DFT results

wurtzite aluminum nitride (P6_3mc, no. 186), Zn-Mg pair (Zn_Al–Mg_Al), charge -1, spin 1/2, about Cs symmetry, nucleus: N with 3 Al at 1.85 to 1.88 Å and 1 Zn at 1.99 Å, 3.2 Å from the atom with the most spin, mean of 2 alike
functional: PBEsol on HSE06 geometries
¹⁴N isotropic hyperfine coupling constant: 2.99 MHz
¹⁴N dipolar HFCC A_dip (A∥ = A_iso + 2A_dip): 3.98 MHz
¹⁴N quadrupole coupling constant e²qQ/h: 1.08 MHz
Voronoi spin population of the atom: 0.079 electrons